Calculated properties

product adduct in the gas-phase ligand-exchange reaction of IrCl₃ with AlH₃ to give IrHCl₂ and AlH₂Cl, spin triplet by ωB97X-D3(BJ) → Mayer bond order (MBO) of the additional Cl–Al bond linking the reactants 0.81, q$_{Hirshfeld}$ (first reactant fragment) -0.21 e, excess of spin-up over spin-down electrons on the first reactant's atoms 1.92
complex of NbHCl$_4$ with AlH$_2$Cl formed when NbCl$_5$ and AlH$_3$ exchange ligands in the gas phase, singlet spin state by ωB97X-D3(BJ) → Mayer bond order (MBO) of the additional Cl–Al bond linking the reactants 0.72, q$_{Hirshfeld}$ (first reactant fragment) -0.03 e